[LDA] t-ZrO2:Gd (P42/nmc) with 6.25% Gd on the cation sublattice and 1.56% charge-compensating V_O on the O sublattice, film constrained in plane to the (111) net of the polar phase, biaxially strained by +2%, own lowest-energy orientation, alloy modeled by one Zr30Gd2O63 SQS (remark: the same calculation in r2SCAN+rVV10 missed its lab check; the tetragonal cell is distorted, and is tetragonal only on average): relative energy (polar Pca2_1 film = 0) = -19.4 meV per formula unit
[HSE06 on r2SCAN+rVV10 geometries] t-HfO2:Al (P42/nmc) with 6.25% Al on the cation sublattice and 1.56% charge-compensating V_O on the O sublattice, film constrained in plane to the (001) net of the polar phase, biaxially strained by 0%, own lowest-energy orientation, alloy modeled by one Hf30Al2O63 SQS (remark: the same calculation in r2SCAN+rVV10 missed its lab check; the tetragonal cell is distorted, and is tetragonal only on average): relative energy (polar Pca2_1 film = 0) = 21.0 meV per formula unit
[PBEsol] polar orthorhombic (Pca21) Hf0.5Zr0.5O2 with Y on 6.25% of the cation sites and compensating vacancies on 1.56% of the O sites, clamped to the polar phase's (001) plane at -3% biaxial strain, in its own lowest orientation, one quasi-random Hf15Zr15Y2O63 cell (remark: not checked against measurements): relative energy (polar Pca2_1 film = 0) = -59.2 meV per formula unit
[r2SCAN+rVV10] Hf0.5Zr0.5O2:La (Pca2₁, 6.25% cation-site substitution, 1.56% of O sites vacant for charge balance), film constrained in plane to the (001) net of the polar phase, biaxially strained by 0%, own lowest-energy orientation, alloy modeled by one Hf15Zr15La2O63 SQS (remark: not checked against measurements): relative energy (polar Pca2_1 film = 0) = 0.0 meV per formula unit
[HSE06 on r2SCAN+rVV10 geometries] antipolar orthorhombic (Pbca) ZrO2, clamped to the polar phase's (111) plane at -1% biaxial strain, in its own lowest orientation (remark: not checked against measurements): relative energy (polar Pca2_1 film = 0) = -10.8 meV per formula unit
[r2SCAN+rVV10] monoclinic (P21/c) HfO2 with Ti on 6.25% of the cation sites, clamped to the polar phase's (001) plane at -2% biaxial strain, in its own lowest orientation, one quasi-random Hf30Ti2O64 cell (remark: not checked against measurements): relative energy (polar Pca2_1 film = 0) = -41.5 meV per formula unit
[PBEsol] HfO2:Ca (Pca2₁, 3.12% cation-site substitution, 1.56% of O sites vacant for charge balance), film constrained in plane to the (001) net of the polar phase, biaxially strained by -2%, own lowest-energy orientation, alloy modeled by one Hf31CaO63 SQS (remark: not checked against measurements): relative energy (polar Pca2_1 film = 0) = -24.1 meV per formula unit
[r2SCAN] monoclinic P21/c HfO2 doped with 6.25% Si on the cation sites, film constrained in plane to the (111) net of the polar phase, biaxially strained by 0%, own lowest-energy orientation, alloy modeled by one Hf30Si2O64 SQS (remark: not checked against measurements; the monoclinic phase is strongly distorted): relative energy (polar Pca2_1 film = 0) = -10.1 meV per formula unit